Calculated properties

Crystal & Space group & Case & Method & Remark & Result \\
\hline
gaseous Rh(SiCl3)(PF3)2 & - & - & ωB97X-D3(BJ) & - & dipole moment 0.64 D \\
Aurivillius-phase SrBi2Ta2O9 & Cmc21 & Ir on Bi's site & G₀W₀@r2SCAN + r2SCAN relaxation energies & spin-orbit coupling matters here, and is left out; less sure for a partly filled d or f shell; a charge may not be stable; the host's gap is unsure; not converged with the cell's size; not checked against measurements & transition level above valence band (-1/-2) 3.48 eV \\
an extra Rh atom in densified amorphous SiO2 & - & mean over cells' lowest sites & r2SCAN+rVV10 on r2SCAN geometries & not checked against measurements; the glass is a bond-switching model & transition level above valence band (+2/+1) 1.12 eV; transition level above valence band (+1/0) 3.52 eV; transition level above valence band (0/-1) 4.55 eV \\
α-GeSe & - & Gd on Ge's site, with chemical potentials relative to the elements of 0 eV for Gd and 0 eV for Ge & r2SCAN+rVV10 with HSE06 band edges + a hydrogenic model with r2SCAN's band mass & not converged with the cell's size; the guest's 4f shell is frozen; not checked against measurements & formation energy with Fermi level at valence band top (charge 0) -3.14 eV \\